At the PBEsol (partly with r2SCAN force constants) + T-matrix and Boltzmann transport level, interstitial Si in alpha-Ga2O3 (R-3c) (charge +4, no free-carrier scattering, 1e20 defects/cm³, averaged over directions) (remark: the same calculation in r2SCAN missed its lab check on dopants that give free carriers; the defect's scattering is probably a little low) shows a κph at 300 K for a 20 nm phonon-boundary scattering length of 4.50 W/m·K, a κph at 300 K for a 100 nm phonon-boundary scattering length of 6.33 W/m·K and a κph at 300 K for a 1000 nm phonon-boundary scattering length of 9.01 W/m·K.

At the RPBE on r2SCAN+rVV10 geometries level, a shorted FeCAP made of (001)-oriented Pca21 Hf0.5Zr0.5O2 and (100)-oriented, oxygen-terminated IrO2 electrodes (8 cation planes thick, ordered alloy, rutile IrO2 strained to fit the film, abrupt single-domain model, polarization counted from cubic fluorite, with 1/2 N added for each outermost cation at its top interface, polarized away from the top interface) (remark: not checked against measurements; an electrode reconstructed; the reference film became distorted at an interface) shows a change in electron barrier height at the top interface relative to the stoichiometric interface of -0.57 eV.

At the r²SCAN level, an O atom (bonded to 1 In, 1 Ga and 2 Zn; 3.37 Å from the defect) at an O vacancy (charge +2; the missing O was bonded to 2 Ga and 1 Zn; nearest metals Ga at 1.9 Å, Zn at 2.1 Å, Ga at 2.6 Å, Ga at 3.4 Å and Ga at 3.4 Å) in amorphous In-Ga-Zn-O (In:Ga:Zn = 1:4:1) (remark: such values missed their lab check; a learned potential made the glass; includes a lasting rearrangement of the glass) shows a ¹⁷O quadrupolar coupling constant C_Q of 5.34 MHz and an electric-field-gradient (EFG) asymmetry η of 0.43.

At the HSE06 on r2SCAN+rVV10 geometries level, a vacuum-separated Hf0.5Zr0.5O2 (110) slab containing 6 cation planes and constructed from the tetragonal structure (space group P42/nmc) (Miller indices referred to a 3.6 × 3.6 × 5.2 Å cell, alternating Hf and Zr planes, 2 NH3 adsorbed per 26 Å² cell on each surface) (remark: not checked against measurements; the bare film is only metastable; it may have no barrier to the lower form; sensitive to the arrangement of H; only metastable) shows a change in ionization potential relative to the bare film (from the bulk VBM, averaged over both surfaces) of -2.66 eV.

According to DD-PBE0, one added water molecule (whole or as two hydroxyls) in amorphous InGaZnO4 of low density (5.53 g/cm³) (mean over sites beside voids) (remark: a learned potential made the glass; not checked against measurements, and a related check on crystals missed) has an energy difference ΔE (two hydroxyls minus intact molecule) of -0.44 eV.

According to HSE06, a Ge monovacancy in the vicinity of the Si0.5Ge0.5(001)/SiO2 interface with Si0.5Ge0.5 epitaxially strained to Si (at a depth of 9.0 Å in the Si0.5Ge0.5 from interface 2, with 2 Ge + 2 Si as nearest neighbors) (remark: one site in one model; this method missed its lab check) has an isotropic 29Si hyperfine splitting constant of the atom bearing the most spin density, in the +1 charge state of -326.7 MHz.

According to RPBE//r2SCAN+rVV10, the reaction OH* → O* + H* (decomposition of an adsorbed fragment; the group's H moves to a surface N atom that is three or more bonds from its site, and its O atom bonds to a surface In atom that is two bonds from its site) at two bonded surface atoms (In-OH and N-H) on otherwise clean InN(10-10) (1.61 nm² cell) (remark: r2SCAN+rVV10 missed its lab check on barriers) has an energy barrier of 1.03 eV and an activation energy for the back reaction of 0.79 eV.

At the rev-vdW-DF2 level, the band of the C-C stretch of CH3 bonded to C (mixed with the N-C stretch of CH2 bonded to C and N; Si-N stretch of N bonded to two C and Si; the lower in wavenumber of 2 such; one mode per cell) at the reacting site after the step Si-H* + Hf(NEtMe)4 → Si-NEtMe* + HfH(NEtMe)3 on H/Si(100)-(2×1) at 1 ML coverage (one H on each dimerized Si) (simulation cell of 1.2 nm²) (remark: the product may have lower forms) shows a d_avg of the bonds involved in the stretching mode of 1.526 Å.

According to HSE06, P on Si's site next to Ti on Hf's site in HfSiO4 (I41/amd) (charge 0, spin 1/2, about C2v symmetry, nucleus: P with 4 O at 1.52 to 1.56 Å, part of the defect, 3.22 Å from the atom with the most spin) (remark: the isotropic part lacks core polarization) has a ³¹P Fermi contact hyperfine constant of -0.58 MHz and a ³¹P dipolar HFC A_dip (A∥ = A_iso + 2A_dip) of -0.96 MHz.

At the r2SCAN+rVV10 level, acetic acid adsorbed on bare Ge(111), with adatoms and rest atoms (2×2) (coverage 0.60 per nm², reacted: 1 of its O on 1 Ge, 1 of its C on 1 Ge, inserted into a surface bond, and in the surface 1 Ge-Ge bond opened) (remark: this method missed its lab check; other products may be lower) shows an adsorption energy of the reacted state relative to the gas-phase molecule (negative if exothermic) of -0.55 eV.

According to r2SCAN+rVV10//rev-vdW-DF2, RuCl4 adsorbed on the Al/Ru termination of RuAl(110) (remark: the same calculation in rev-vdW-DF2 missed its lab check on binding energies; may be bound too weakly, as this method favours another spin; the slab's lower magnetic state isn't used) has a G_ads (harmonic), 10 Pa, 200 °C of -4.85 eV, a G_ads (harmonic), 10 Pa, 300 °C of -4.56 eV and a G_ads (harmonic), 10 Pa, 400 °C of -4.27 eV.

According to r²SCAN, In on Ga's site next to Li on Ga's site in wurtzite GaN (P63mc) (charge -2, Cs symmetry, local vibrational mode: the 4th highest of 9, in a phonon gap) has a proportion of the vibrational mode's kinetic energy localised on the lithium of the defect of 0.50, a normalized kinetic energy distribution (KED) weight in the mode for a neighboring N atom 2.03 Å away from the defect's Li of 0.18, a normalized kinetic energy distribution (KED) weight in the mode for a neighboring N atom 2.02 Å away from the defect's Li of 0.10, a fractional contribution to the mode kinetic energy from a N atom in the neighbourhood of the defect of 0.07 and a polar angle θ of the displacement relative to c (defect Li) of 27 °.

According to harmonic transition-state theory on rev-vdW-DF2, the elementary step SiH(CH3)3* → Si(CH3)3* + H* on (CH3)3CN-covered Mo(110) with 2.9 preadsorbed (CH3)3CN per nm² (A = 1.75 nm²) (remark: this method missed its lab check on clean surfaces' barriers; any barrier to entering the layer is left out; the saddle is mainly another motion than the bond's breaking; may be too fast, as any rise to the separated fragments isn't counted) has a log10 of the reactive uptake coefficient at 300 °C, excluding site blocking by the layer of -6.9.

According to ωB97M-V/SMD//B3LYP-D4, the aqueous-phase oxidation of Si(GeH3)(SiH3)(OH)-GeH3 (a model cluster for SiGe) with H2O2 at the Si-Ge bond (extra explicit H2O: 3, etchant: 1 mol/L, reaction type: multistep oxidation) (remark: this method missed its lab check) has a ΔGRC relative to isolated reactants (T = 25 °C) of 19.6 kJ mol⁻¹, a ΔGIM relative to the sum of the isolated reactants (adduct intermediate, T = 25 °C) of 77.6 kJ mol⁻¹, a ΔG_rel(TS2) vs. separated reactants, Ge-O making, Si-Ge and O-O breaking, 4 H transfers, 25 °C of 95.3 kJ mol⁻¹ and a G(product complex) − G(separated reactants) at 25 °C of -429.2 kJ mol⁻¹.

At the RPBE//rev-vdW-DF2 level, the reaction Rh(EtCp)(cod)* → Rh(cyclo[CH2CH2CHCHCH2CHCHCH])(EtCp)* + H* on Rh(211) precovered with 7.3 CO per nm² (1.78 nm² cell, cod: 1,5-cyclooctadiene) (remark: the saddle has no imaginary mode on a rigid slab; the reactant is unbound in this method, so this means little) shows a forward activation barrier from the adsorbed reactant of 1.39 eV.

At the BEEF-vdW on rescaled rev-vdW-DF2 geometries level, migration of the N atom from a deeper site toward the Si-terminated (10-12) surface of NbSi2 (initial state: most stable site 2.15–4.3 Å deep, final state: most stable subsurface site down to 2.15 Å, moving atom: the most weakly adsorbed of 10 N per cell (9.8 nm⁻²), others remain adsorbed) (remark: not checked against measurements; the layer reconstructs the surface, and other reconstructions may be lower; a lower minimum on the inner side makes the barrier from there higher; not the effective barrier, as the route passes a lower minimum that would trap the atom) shows an energy of the saddle point relative to the starting site, without zero-point energy of 0.60 eV.